When S incorporated on the As sublattice (site 5 of 6) in Ga5BAs6 (space group P1) (1 in every 24 substituted) is calculated with DFT-r2SCAN (remark: doubtful), the substitution energy is 0.0 eV.

We ran WC on Pb substituting for Al (site 2 of 5) in MgLa2Al7 (space group P-4m2) (1 in 28) (remark: doubtful: it includes the strain energy of another functional's geometry) and found that its substitution energy is 1.0 eV.

We ran DFT-r2SCAN on Ga incorporated on the Mg sublattice (site 1 of 4) in AlIn2Mg9 (space group P4/mmm) (1 in every 36 substituted) and found that its substitution energy is -0.1 eV.

When Hg incorporated on the In sublattice in orthorhombic yttrium indium oxide (1 in every 8 substituted) is calculated with SevenNet-0+D3(BJ) (machine-learned potential), the substitution energy is 4.1 eV.

We ran DFT-PBEsol on P incorporated on the Sb sublattice in AuNa2Sb (space group Cmcm) (1 in every 8 substituted) and found that its substitution energy is 0.0 eV.

When Cl incorporated on the P sublattice in Pa3P4 (space group I-43d) (1 in every 16 substituted) is calculated with PET-OMat-S (machine-learned potential), the substitution energy is 0.2 eV.

We ran rVV10 on Nb substituting for Re (site 1 of 2) in MoReS2Te2 (space group P3m1) (1 in 6) and found that its substitution energy is -3.3 eV.

When Cd incorporated on the Ga sublattice in GaPtSc (space group P31m) (1 in every 9 substituted) is calculated with DFT-PBEsol, the substitution energy is 0.9 eV.

When As incorporated on the Ge sublattice in LiNbO3-type zinc metagermanate (space group R3c) (1 in every 8 substituted) is calculated with DFT-r2SCAN, the substitution energy is 3.0 eV.

When As substituting for Sc in Sc4C3 (space group I-43d) (1 in 16) is calculated with LAK (remark: doubtful: it includes the strain energy of another functional's geometry), the substitution energy is 2.8 eV.

We ran MS-PBEl on Hf incorporated on the La sublattice (site 1 of 2) in SnZnLa (space group P63/mmc) (1 in every 12 substituted) (remark: doubtful: it includes the strain energy of another functional's geometry) and found that its substitution energy is 2.5 eV.

When P incorporated on the Bi sublattice in BiAuCs2 (space group Cmcm) (1 in every 8 substituted) is calculated with DFT-HSE06 (remark: doubtful: it includes the strain energy of another functional's geometry), the substitution energy is 0.1 eV.

When P incorporated on the As sublattice (site 2 of 5) in BeAs2 (space group C2/c) (1 in every 16 substituted) is calculated with DFT-PBEsol, the substitution energy is -0.2 eV.

When I incorporated on the Te sublattice in Pt2Te (space group P63/mmc) (1 in every 8 substituted) is calculated with vdW-DF3-opt1, the substitution energy is 0.8 eV.

We ran DFT (LDA) on Zn incorporated on the Hg sublattice in Hg2Ba (space group Imma) (1 in every 16 substituted) (remark: doubtful: it includes the strain energy of another functional's geometry) and found that its substitution energy is 0.5 eV.

We ran rev-vdW-DF2 on Cl substituting for N (site 2 of 7) in HfZr5TiN7 (space group Cm) (1 in 21) (remark: doubtful: it includes the strain energy of another functional's geometry) and found that its substitution energy is 2.9 eV.

We ran DFT-HSE06 on Cd substituting for Al (next to 4 As) in Al4PAs3 (space group P-4m2) (1 in 16) and found that its substitution energy is 1.9 eV.

We ran DFT-HSE06 on Pd incorporated on the Ge sublattice in quartz-type germanium dioxide (1 in every 9 substituted) and found that its substitution energy is 7.5 eV.

When Pd substituting for Cu in ScNiCu (space group I4mm) (1 in 9) is calculated with r2SCAN+rVV10, the substitution energy is -0.7 eV.

When Sn incorporated on the S sublattice in Ag4TeO4S (space group P213) (1 in every 4 substituted) is calculated with DFT-r2SCAN, the substitution energy is 3.9 eV.

When B incorporated on the P sublattice in ScSrP (space group P4/nmm) (1 in every 8 substituted) is calculated with PET-OMat-S (machine-learned potential), the substitution energy is 3.0 eV.

When As incorporated on the Ge sublattice (site 1 of 3) in Ni3PdSr2Ge4 (space group C222) (1 in every 12 substituted) is calculated with DFT-PBEsol, the substitution energy is -0.3 eV.

When Ni incorporated on the Cu sublattice in InCuAu (space group I4mm) (1 in every 9 substituted) is calculated with vdW-DF-cx (remark: doubtful: it includes the strain energy of another functional's geometry), the substitution energy is 0.0 eV.

We ran DFT-r2SCAN on Ag substituting for Hf in HfSiO4 (space group I41/amd) (1 in 6) and found that its substitution energy is 15.3 eV.

We ran SCAN+rVV10 on Se incorporated on the Te sublattice (next to 1 Ag and 2 In) in In5AgTe8 (space group P-42m) (1 in every 16 substituted) (remark: doubtful: it includes the strain energy of another functional's geometry) and found that its substitution energy is -0.3 eV.

When Pd incorporated on the Al sublattice (site 2 of 2) in D022 tantalum trialuminide (space group I4/mmm) (1 in every 27 substituted) is calculated with TM (remark: doubtful: it includes the strain energy of another functional's geometry), the substitution energy is -0.3 eV.

When Mn substituting for Co in MoCoGa (space group F-43m) (1 in 8) is calculated with r2SCAN+rVV10 (remark: doubtful), the substitution energy is 1.2 eV.

We ran PET-OMat-S (machine-learned potential) on In incorporated on the Pd sublattice (next to 8 Ag and 4 Pd) in Ag5Pd4 (space group C2/m) (1 in every 16 substituted) and found that its substitution energy is -0.9 eV.

When Mg incorporated on the In sublattice (next to 1 Al, 5 In and 8 Pd) in ordered PdIn0.75Al0.25 (space group P4/mmm) (1 in every 12 substituted) is calculated with r2SCAN+SOC (remark: doubtful: it includes the strain energy of another functional's geometry), the substitution energy is -0.6 eV.

When Al incorporated on the Te sublattice in InSiTe3 (space group P-31m) (1 in every 18 substituted) is calculated with DFT-r2SCAN (remark: doubtful: it includes the strain energy of another functional's geometry), the substitution energy is 1.9 eV.

We ran DFT-r2SCAN on I incorporated on the Se sublattice in HgCu2GeS2Se2 (space group C2) (1 in every 8 substituted) and found that its substitution energy is 1.1 eV.

When Fe substituting for S in InS (space group Pnnm) (1 in 16) is calculated with AM05 (remark: doubtful: it includes the strain energy of another functional's geometry), the substitution energy is 4.4 eV.